Computed values

β-Si3N4 [P63/m], Pd on Si's site, charge 0, spin 1, about C1 symmetry, nucleus: Si with 4 N at 1.68 to 1.74 Å, 3.07 Å from the atom with the most spin
functional: DD-PBE0 on HSE06 geometries
remark: the ground state is unsure
net spin on the atom (in its Voronoi cell): 0.011 electrons

rutile tin dioxide, substitutional Tc impurity at the Sn site (Tc(Sn)), charge +1, spin 1, about C2h symmetry, nucleus: Tc with 6 O at 1.94 to 1.99 Å, part of the defect and with the most spin
functional: PBEsol on HSE06 geometries
net spin on the atom (in its Voronoi cell): 1.452 electrons

alpha-quartz SiO2 [P3221], Zr on Si's site next to Zr on Si's site, charge +1, spin 1/2, about C1 symmetry, nucleus: Si with 4 O at 1.60 to 1.62 Å, 3.26 Å from the atom with the most spin
functional: r2SCAN on HSE06 geometries
net spin on the atom (in its Voronoi cell): 0.000 electrons

wurtzite gallium nitride, substitutional Os impurity at the Ga site (Os(Ga)), charge 0, spin 1/2, about Cs symmetry, nucleus: Ga with 4 N at 1.93 to 1.95 Å, 3.13 Å from the atom with the most spin, mean of 2 alike
functional: r2SCAN on HSE06 geometries
net spin on the atom (in its Voronoi cell): 0.009 electrons

diamond-cubic germanium, Pt on a lattice site (Pt(Ge)), at the measured lattice, charge -1, spin 1/2, about Cs symmetry, nucleus: Ge with 1 Pt at 2.39 Å and 3 Ge at 2.44 to 2.49 Å, 2.39 Å from the atom with the most spin, mean of 2 alike
functional: r2SCAN on HSE06 geometries
remark: sensitive to the k-mesh
net spin on the atom (in its Voronoi cell): 0.112 electrons

monoclinic HfO2 [P21/c], Lu on Hf's site next to Ti on Hf's site, charge 0, spin 1/2, about C1 symmetry, nucleus: Hf with 7 O at 2.04 to 2.23 Å, 2.23 Å from the atom with the most spin
functional: r2SCAN on HSE06 geometries
net spin on the atom (in its Voronoi cell): -0.012 electrons

diamond cubic Si [Fd-3m], Ge on Si's site next to Te on Si's site, charge +1, spin 1/2, about C3v symmetry, nucleus: Si with 3 Si at 2.33 to 2.34 Å and 1 Te at 2.64 Å, 4.39 Å from the atom with the most spin, mean of 3 alike
functional: DFT-HSE06
remark: probably depends on the cell's size; sensitive to the k-mesh
net spin on the atom (in its Voronoi cell): 0.082 electrons
net s spin on the atom (in its PAW sphere): 0.002 electrons
net p spin on the atom (in its PAW sphere): 0.027 electrons
net d spin on the atom (in its PAW sphere): 0.001 electrons

HfZrO₄ (HZO) [Pc, no. 7], substitutional F impurity at the O site next to a substitutional F impurity at the O site (F(O)–F(O)), polar orthorhombic phase, Hf and Zr in alternate (001) planes, charge +1, spin 1/2, on the O site with 1 Hf and 2 Zr at a mean 2.11 Å and the O site with 2 Hf and 1 Zr at a mean 2.11 Å, about C1 symmetry, nucleus: Zr with 7 O at 2.06 to 2.26 Å, 3.42 Å from the atom with the most spin
functional: DD-PBE0 on HSE06 geometries
remark: this charge is never the stable one
net spin on the atom (in its Voronoi cell): 0.021 electrons

m-zirconia, substitutional N impurity at the O site next to a substitutional Ta impurity at the Zr site (N(O)–Ta(Zr)), charge -1, spin 1/2, on the O site with 4 Zr at a mean 2.21 Å, about C1 symmetry, nucleus: Ta with 6 O at 2.06 to 2.26 Å and 1 N at 2.11 Å, part of the defect and with the most spin
functional: PBEsol on HSE06 geometries
net spin on the atom (in its Voronoi cell): 0.410 electrons

C [Fd-3m], As on C's site next to Be on C's site, charge 0, spin 1/2, about C3v symmetry, nucleus: C with 3 C at 1.51 to 1.54 Å and 1 Be at 1.62 Å, 2.49 Å from the atom with the most spin, mean of 3 alike
functional: r2SCAN on HSE06 geometries
net spin on the atom (in its Voronoi cell): 0.104 electrons

orthorhombic Si₂N₂O (disilicon dinitride oxide) [Cmc2₁, no. 36], substitutional Sc impurity at the Si site (Sc(Si)), charge +1, spin 1, about C1 symmetry, nucleus: Si with 1 O at 1.59 Å and 3 N at 1.70 to 1.73 Å, 4.38 Å from the atom with the most spin
functional: DD-PBE0 on HSE06 geometries
net spin on the atom (in its Voronoi cell): -0.004 electrons

4H-silicon carbide [P6₃mc, no. 186], substitutional Ga impurity at the Si site next to a H interstitial (Ga(Si)–Hᵢ), 4H polytype, charge -1, spin 1/2, on the quasi-cubic site of Si, about Cs symmetry, nucleus: Si with 4 C at 1.85 to 1.90 Å, 3.9 Å from the atom with the most spin, mean of 2 alike
functional: PBEsol on HSE06 geometries
remark: this charge is never the stable one
net spin on the atom (in its Voronoi cell): 0.019 electrons